When Mo3Pb (Pm-3n) is calculated with WC, the heat of formation is 0.37 eV atom⁻¹.

When F3Pb (Fm-3m) is calculated with DFT-PBEsol, the heat of formation is -2.09 eV atom⁻¹.

We ran PET-OMat-S (machine-learned potential) on AuInSe2 (R-3m) and found that its heat of formation is -0.33 eV atom⁻¹.

We ran DFT-PBEsol on Cd2NSnY (P4/mmm) and found that its heat of formation is -0.33 eV atom⁻¹.